Calculations on the (001) face of Sc<sub>8</sub>Ta [I4/mmm] (9.0 Å thick film) with r2SCAN+SOC yield a computed band gap E<sub>g</sub> of 0.00 eV. With HSE06, we obtain for the (110) face of chalcopyrite BeGeN<sub>2</sub> (4.4 Å thick film) a CBM depth below vacuum of 4.10 eV.